Calculated properties

alpha-quartz SiO2 (space group P3221), C on Si's site next to a vacancy of Si, charge -3, spin 1/2, about C1 symmetry, nucleus: O with 1 Si at 1.60 Å, with the most spin | r2SCAN on HSE06 geometries (remark: HSE06, which gave the structure, may spread the hole too far; in a test radical the isotropic part was over 25% off the all-electron value) | isotropic ¹⁷O hyperfine coupling a -113 MHz | axial ¹⁷O hyperfine coupling b (A∥ = a + 2b) -89.4 MHz
ferroelectric orthorhombic hafnium oxide, Si-for-Hf substitution, charge -1, spin 1/2, about C1 symmetry, nucleus: O with 3 Hf at 2.06 to 2.12 Å, 2.79 Å from the atom with the most spin | DD-PBE0 on HSE06 geometries (remark: the electron may be partly the host's own) | isotropic ¹⁷O hyperfine coupling a -24.0 MHz | axial ¹⁷O hyperfine coupling b (A∥ = a + 2b) -3.55 MHz | quadrupole coupling eQVzz/h of ¹⁷O 1.57 MHz | net spin on the atom (in its Voronoi cell) 0.041 electrons